Calculated properties

Calculations on La on Rh's site in RhSi [Pnma] (rich limits set by the pure elements or spontaneous vacancies, ignoring other compounds) with DFT (r2SCAN) (remark: not checked against measurements) yield a heat of solution of bulk lanthanum at the Rh-rich limit of 3.46 eV and a heat of solution of bulk lanthanum at the Si-rich limit of 1.76 eV.
Calculations on an isolated Mg adatom on O-terminated TiN(111) (a full O monolayer in place of the next N layer) with rev-vdW-DF2 (remark: the same calculation in r2SCAN+rVV10 missed its lab check on metal adatoms; an idealized termination) yield a ΔE_ads from the free atom (negative = exothermic) of -2.517 eV.
Calculations on the second transition state in the aqueous cleavage of the Sc-O bond of Sc(OH)2(H2O)-OSc(OH)2(H2O) (a cluster model of Sc2O3) by H3PO4 (3 further explicit waters, etchant at 1 mol/L, a path on which the metal first binds the new group; at this point: Sc-O breaks and H transfer) with B3LYP-D4/C-PCM yield a Sc–O distance to the leaving group of 2.416 angstrom and a magnitude of the imaginary wavenumber of 782 cm⁻¹.
With rev-vdW-DF2, we obtain for Al(CH3)3 adsorbed on Al/Ir-terminated IrAl(110) precovered with 7.8 Cl per nm² (1.02 nm² cell) (remark: the layer rearranges into a higher form than its reference, and a lower one may exist; it may split as it lands) a total net Bader charge summed over the adsorbate atoms of 0.53 e, a ΔΦ_ads of -0.18 eV and a maximum harmonic vibrational wavenumber of the adsorbate of 3055 cm⁻¹.
Calculations on a substitutional antimony impurity paired with a substitutional nitrogen impurity in germanium (at the measured lattice, charge 0, atom: Ge with 1 N at 1.94 Å and 3 Ge at 2.44 to 2.53 Å, 1.9 Å from the defect) with r²SCAN ΔSCF (remark: such values missed their lab check; one k-point can split like atoms by about 0.3 eV) yield a Ge 2p core-level shift relative to the perfect crystal of 0.44 eV, an initial-state term of ΔE_B(Ge 2p) (defective minus perfect crystal) of 0.33 eV and a final-state contribution to the Ge 2p core-level shift relative to the perfect crystal of 0.11 eV.
Calculations on polar orthorhombic (Pca21) Hf0.5Zr0.5O2 with Mg on 6.25% of the cation sites and compensating vacancies on 3.12% of the O sites ((001) film at 0% biaxial strain, one quasi-random Hf15Zr15Mg2O62 cell, lowest unconstrained path found for polarization reversal in 32 formula units) with DFT (LDA) (remark: not checked against measurements) yield an energy barrier for polarization reversal of 22.4 meV per formula unit.
Calculations on Zn at the coincidence interface of Ru(0001) with Ta-terminated WC-type TaN(0001) (one solute atom per 1.01 nm², matched at 16:13 surface cells, rotated by 13.9°, TaN strained by 2.2% and 2.2%) with RPBE (remark: not checked against measurements; an idealized interface, with no sites tried inside the TaN) yield a lowest segregation energy, referenced to a substitutional site in bulk Ru (negative values favour segregation) of -0.49 eV.
Calculations on an O atom (bonded to 3 In; 2.91 Å from the defect) at an O vacancy (charge 0; the missing O was bonded to 4 In; nearest metals In at 1.9 Å, In at 2.3 Å, In at 2.6 Å, In at 2.6 Å and In at 2.8 Å) in amorphous In-Ga-Zn-O (In:Ga:Zn = 3:1:1) with LAK on r²SCAN geometries (remark: such values missed their lab check; a learned potential made the glass; it may ionize in a larger cell) yield a nuclear quadrupole coupling constant C_Q of ¹⁷O of 5.81 MHz.